r²SCAN run on Mg2Ni3P (space group R-3m) finished: formation energy per atom = -0.48 eV per atom